According to DFT (PBE), ordered Al₀.₅Ga₀.₅P [Cm] (remark: doubtful) has a m_e* of 0.25 m_0.
According to optB88-vdW+U, BaSrZrTiO₆ [Pmmm] has a m_e* of 0.63 m_0.
According to DFT (PBEsol), Ge2Sn3SiN8 [Pm] has a m_e* of 0.21 m_0.
According to DFT (PBE), Ba₂Sr₂Hf₃ZrO₁₂ [P4mm] has a m_e* of 0.48 m_0.
At the DFT-LDA level, BiSbSeTe₂ [R3m] (remark: doubtful: the gap is so narrow that the bands may be inverted) shows a m_e* of 0.19 m_0.
At the DFT (PBE) level, AgCuCl₂ [P3m1] shows a m_e* of 0.20 m_0.
At the DFT-LDA level, Be2Br3Cl [Cm] shows a m_e* of 0.30 m_0.
According to DFT-LDA, a freestanding sheet of zinc thiogallate [R3̄m] (2 layers) has a m_e* of 0.17 m_0.
At the DFT (PBEsol) level, Cu₃VSe₃S [R3m] shows a m_e* of 1.51 m_0.
According to r2SCAN meta-GGA, cubic cesium lead triiodide has a m_e* of 0.18 m_0.
At the r2SCAN meta-GGA level, a sheet of WMoSe4 [Pmma] (2 layers) shows a m_e* of 0.67 m_0.
According to DFT-LDA, AlInGa₆As₈ [Pm] has a m_e* of 0.03 m_0.
According to WC, ScGa₃O₆ [R3] has a m_e* of 0.31 m_0.
At the DFT-LDA level, Y3In3AlGaN8 [Cm] shows a m_e* of 0.18 m_0.
At the DFT-LDA level, a sheet of BAs [P3m1] (3 layers) shows a m_e* of 0.29 m_0.
At the DFT-LDA level, In₃Ga₃Al₂N₈ [Cm] shows a m_e* of 0.12 m_0.
According to DFT-LDA, Li2CdGeO4 [C2221] has a m_e* of 0.40 m_0.
At the rev-vdW-DF2 level, W₃Te₅S [Cm] shows a m_e* of 1.11 m_0.
According to PBEsol+D3, LiAuI₄ [P2₁/c] has a m_e* of 0.64 m_0.
According to DFT-LDA, a freestanding sheet of CdI2-type nickel dioxide (4 layers) has a m_e* of 0.82 m_0.
According to DFT (PBE), KAgSiO3 [C2/c] has a m_e* of 0.43 m_0.
According to DFT (PBE), LiAgCl₂ [Pmmn] has a m_e* of 0.40 m_0.
At the r2SCAN+D3(BJ) level, a freestanding sheet of tetragonal copper iodide (3 layers) shows a m_e* of 0.26 m_0.
At the DFT (PBEsol) level, corundum-type indium(III) oxide [R3̄c] shows a m_e* of 0.13 m_0. As measured, In2O3 (Ia-3) has an electron mass of 0.3 m_e (crystalline).